Compound; Symmetry; System; Theory; Nearest-neighbor Ga-Se distance (charge state +1) [Å]; off-center distance of the Ga dopant, charge state +1 [Å]
MgZn3Se4; P-43m; gallium replacing magnesium, an ordered alloy; hybrid DFT (HSE06); 2.43; 0.00